LaRhPdGa₂ (space group P4/nmm), neutral Pd-on-Rh antisite (PdRh), 30-atom supercell, referenced to the pure elements / HSE06 hybrid DFT (remark: doubtful: it includes the strain energy of another functional's geometry) / ΔEf 0.32 eV